Computed values

formula, symmetry, case, functional, remark, formation energy [eV]
hexagonal Sc3O, P63/mcm, "V_Sc^× center, 24-atom cell, Sc-rich", OFR2, doubtful: it includes the strain energy of another functional's geometry, 2.3
orthorhombic ScCuZrSe4, Imma, "O_i^× center, 28-atom cell, from the pure elements", r2SCAN+D3(BJ), doubtful: it includes the strain energy of another functional's geometry, -1.3
rhombohedral CsYIn2Cl6, R3, "V_In^× center (site 1 of 2), 30-atom cell, from the pure elements", PBEsol, -, 0.9
Sn2GeSi3N8, R3m, "neutral N vacancy (next to 1 Ge and 3 Si), 28-atom cell, from the pure elements", r2SCAN, -, 3.4